With DFT (PBE), we obtain for L10 NiFe (P4/mmm) (under +0.75% of biaxial strain in the (001) plane) a N(E) within ~0.4 eV of EF of 0.736 states/eV per atom, a near-EF spin polarization of -44.07 % and a highest spin magnetic moment among all atomic sites of 2.666 μ_B. As measured, unstrained Fe0.5Ni0.5 (alloy, Fm-3m) has an ordered moment of 2.54 μB (single crystal, for Fe, 300 K, disordered, neutron scattering).

Calculations on In substituting for Ge in BaTiGe (P4/nmm) (under -1.6% of biaxial strain in the (001) plane, 25% In) with RPBE yield a N(E) within ~0.4 eV of EF of 1.352 states/eV per atom.

With DFT-LDA, we obtain for WN (P63mc) a N(E) within ~0.4 eV of EF of 0.682 states/eV per atom.

With DFT (PBE), we obtain for nickel-site copper in MnP-type NiSi (Pnma) (1 out of 16) a N(E) within ~0.4 eV of EF of 0.300 states/eV per atom.

Calculations on RuCuAl2 (Amm2) with DFT (PBE) yield a N(E) within ~0.4 eV of EF of 0.326 states/eV per atom.

Calculations on a neutral silicon-site vacancy (13-fold site) in Ru5Si3 (Pbam) (32-atom simulation cell) with r2SCAN meta-GGA yield a N(E) within ~0.4 eV of EF of 0.717 states/eV per atom.

Calculations on tantalum-site zirconium (3-fold site) in TaNbN2 (P-6) (1 out of 9) with DFT (PBEsol) yield a N(E) within ~0.4 eV of EF of 0.108 states/eV per atom.

With RPBE, we obtain for a neutral Ta vacancy in TiTaC2 (P4/mmm) (32-atom cell) a N(E) within ~0.4 eV of EF of 0.268 states/eV per atom.